Ta2V2CN3 (space group Pmm2)
functional: r2SCAN
density: 10.83 g/cm³
mean distance to the nearest neighbour: 2.142 Å
lattice constant a: 2.879 Å
lattice constant b: 5.555 Å
lattice constant c: 4.962 Å
mean distance from the V site to its 6 nearest neighbours: 2.139 Å

CaPt3Ga4 (space group No. 123)
functional: LDA
formation energy: -0.73 eV per atom

BaCaZnAg (space group Amm2)
functional: WC
density of states within about 0.2 eV of the Fermi level: 0.735 states/eV per atom
mean Fermi velocity: 4.024 10⁵ m/s

Cs2PdTe2 (space group No. 71)
functional: PET-OMAD-S (machine-learned potential)
lowest optical phonon at the zone centre (negative if imaginary): 42.33 cm⁻¹

A15 V3Sn (space group No. 223), (001) in-plane biaxial strain of -0.5%
functional: PBEsol
remark: without LO-TO splitting
highest zone-center phonon: 267 cm⁻¹

CaCu2SiS4 (space group No. 121)
functional: PET-OMAD-S (machine-learned potential)
formation energy: -0.90 eV per atom

ZrAuCu4 (space group No. 216), ε_biax = +1.6% in the (111) plane, all other strains zero
functional: PET-MAD-S 1.6 (machine-learned potential)
lowest optical phonon at the zone centre (negative if imaginary): 96.97 cm⁻¹

AgCuAl2 (space group No. 67)
functional: r2SCAN
electron-phonon coupling constant λ: 0.348
electrons' mean free path at 300 K: 12.21 nm

SrZnO2 (space group R-3m), +2% biaxial strain in the (10-10) plane, other dimensions held
functional: r2SCAN
static dielectric constant: 7.0

vacancy-ordered double perovskite cesium hexabromozirconate (space group No. 225)
functional: PBEsol
remark: without LO-TO splitting
highest zone-center phonon: 224 cm⁻¹

CaLa2Te3 (space group No. 164)
functional: HSE06
density of states within about 0.2 eV of the Fermi level: 0.314 states/eV per atom

YHfPt4Ge2 (space group No. 187)
functional: PET-OMat-S (machine-learned potential)
bulk modulus: 155 GPa

YTaB4 (space group P6/mmm)
functional: optB88-vdW
remark: doubtful: it includes the strain energy of another functional's geometry
formation energy: -0.77 eV per atom

LaAg3Zn2 (space group P6/mmm)
functional: BEEF-vdW
density of states within about 0.2 eV of the Fermi level: 0.624 states/eV per atom

ordered Mg0.6Zn0.4O (space group No. 71)
functional: HSE06+BSE
refractive index at 589 nm with excitons: 1.961

ordered RbCl0.25Br0.75 (space group No. 221)
functional: HSE06
lowest optical phonon at the zone centre (negative if imaginary): 34.65 cm⁻¹

Sr2Mn2OTe2F2 (space group I4/mmm), -1.5% uniaxial strain along [110], other dimensions held
functional: PBEsol
largest spin moment on one atom: 3.715 μB
energy relative to the unstrained cell: 1.398 meV/atom
uniaxial stress, positive in tension: -1.671 GPa

Ga2AlPBi2 (space group No. 44)
functional: r2SCAN
density of states within about 0.2 eV of the Fermi level: 0.026 states/eV per atom

RbScCdBr6 (space group No. 149)
functional: r2SCAN
theoretical band gap: 3.40 eV

AlYO3 (space group No. 11)
functional: HSE06
electron effective mass: 0.45 electron masses

WCo2 (space group Immm)
functional: PBEsol
formation energy: 0.02 eV per atom

NaCdPSe4 (space group No. 82)
functional: HSE06+BSE
binding energy of the lowest direct exciton: 0.889 eV

germanium carbide (space group No. 187), (0001) in-plane biaxial strain of -1%
functional: GFN1-xTB (tight binding)
energy relative to the unstrained cell: 2.988 meV/atom
mean in-plane stress, positive in tension: -3.854 GPa

Sb2SnSe5 (space group No. 1)
functional: HISS
theoretical band gap: 2.42 eV

LiLa2AgO2Se2 (space group P-4m2)
functional: WC
hole mass (harmonic mean over directions): 0.513 m_e

Ca2Hf3O8 (space group No. 12)
functional: SOGGA
remark: doubtful: it includes the strain energy of another functional's geometry
formation energy: -3.42 eV per atom

NbSnS2Se2 (space group No. 164)
functional: HSE06+D3(BJ)
formation energy: -0.75 eV per atom

K2MgZnF6 (space group No. 225)
functional: mBJ
remark: doubtful
hole mass (harmonic mean over directions): 7.045 m_e

WPt2Cu (space group P4/mmm), -1.5% biaxial strain in the (100) plane
functional: PET-OMAD-S (machine-learned potential)
energy relative to the unstrained cell: 7.578 meV/atom
mean in-plane stress, positive in tension: -5.788 GPa

K2RbPS4 (space group I-42m)
functional: PBEsol
hole mass (harmonic mean over directions): 1.823 m_e

Pt3Se4Te2 (space group No. 156), under an applied pressure of 1 GPa
functional: LDA
theoretical band gap: 0.00 eV

Sr2AuP (space group No. 225)
functional: r2SCAN
density: 6.318 g/cm³
mean distance to the nearest neighbour: 3.253 Å
lattice constant a: 7.512 Å
mean distance from the P site to its 8 nearest neighbours: 3.253 Å